With ωB97M-V//r2SCAN+rVV10, we obtain for Si(NCO)4 adsorbed on amorphous SiO2 with a methylated surface, used as a model of SiOCH, having 2.8 Si-CH3 and 1.4 OH per square nanometer (1.45 nm² supercell) (remark: not checked against measurements; one patch of a glass that a learned potential made; the slab may have a lower form) a molecular adsorption energy (negative if bound) of -0.98 eV.
Calculations on H2 adsorbed on a full inhibitor layer of methanethiol (bound by MeSH → CH3S* + ½ H2; 8.1 per nm²) on bare W(110) slab (1.48 nm² supercell) with r2SCAN+rVV10 (remark: this method missed its lab check on layers' densities and losses) yield a molecular adsorption energy (negative if bound) of -0.06 eV.
Calculations on MoOCl4 adsorbed on aminated (001) surface of monoclinic HfO2 with bridging NH2 and OH densities of 3.8 and 3.8 nm⁻², respectively (1.06 nm² supercell) with rev-vdW-DF2//r2SCAN+rVV10 (remark: not checked against measurements; the slab has a lower form) yield a molecular adsorption energy (negative if bound) of -0.96 eV.
Calculations on bis(ethylcyclopentadienyl)ruthenium adsorbed on a full inhibitor layer of 1,2-ethanedithiol (bound by ethanedithiol → C2H5S2* + ½ H2; 3.4 per nm²), less one molecule per cell, on bare (100) face of TiN (1.78 nm² supercell) with optB88-vdW//r2SCAN+rVV10 (remark: not checked against measurements; the reference layer relaxed to a lower form) yield a molecular adsorption energy (negative if bound) of -1.39 eV.
With RPBE//r2SCAN+rVV10, we obtain for (cyclopentadienyl)tris(dimethylamido)hafnium adsorbed on bare Cu(100) slab (1.01 nm² supercell) (remark: not checked against measurements; crowded by its periodic images; the adsorbed molecule has a nearly broken bond) a molecular adsorption energy (negative if bound) of 1.66 eV.
With rev-vdW-DF2//r2SCAN+rVV10, we obtain for MoCl5 adsorbed on a full inhibitor layer of aniline (bound by aniline → C6H6N* + ½ H2; 3.3 per nm²) on bare Ru(10-10) slab (0.92 nm² supercell) (remark: not checked against measurements; its electronic state is in doubt; r2SCAN+rVV10's magnetism here may be an artefact; the adsorbed precursor is ionized, so this holds only at about one per cell) a molecular adsorption energy (negative if bound) of -1.67 eV.